First-principles data

low-density amorphous InGaZnO4 (5.24 g/cm³), O atom (bonded to 1 In, 1 Ga and 1 Zn; 2.32 Å from the defect) at an O vacancy holding one H (charge -1; as H on metal; the missing O was bonded to 2 Ga and 1 Zn; nearest metals Ga at 1.4 Å, Ga at 1.4 Å, Zn at 1.9 Å, Ga at 3.8 Å and In at 3.8 Å) | LAK on r²SCAN geometries (remark: such values missed their lab check; a learned potential made the glass; metals trap two of the electrons, and in HSE06 such forms are almost never as stable as charge +1) | ¹⁷O quadrupole coupling constant (C_Q): -6.59 MHz